Compound & Space group & Case & Method & Result \\
\hline
Ca2RhVO6 & P4/mmm & - & DFT (PBE) & enthalpy of formation -2.14 eV atom⁻¹ \\
tetragonal CsPbBr$_{2}$I & P4/mmm, #123 & under uniaxial strain of -0.8% in the [110] direction & PET-MAD-S 1.6 (machine-learned potential) & energy difference ΔE with respect to the unstrained lattice 0.184 meV atom⁻¹; uniaxial normal stress (compression negative) -0.160 GPa \\
orthorhombic Mn$_{3}$Fe$_{9}$O$_{16}$ & Pmm2, #25 & - & DFT (r2SCAN) & total magnetic moment per atom 0.02 μ_B/atom \\
tetragonal La$_{2}$Pt$_{3}$Pd$_{3}$ & P-4m2, #115 & +2% biaxial (100) strain at constant perpendicular cell length & PET-OMAD-S (machine-learned potential) & energy difference ΔE with respect to the unstrained lattice -2.387 meV atom⁻¹; mean biaxial stress (tension positive) -0.786 GPa \\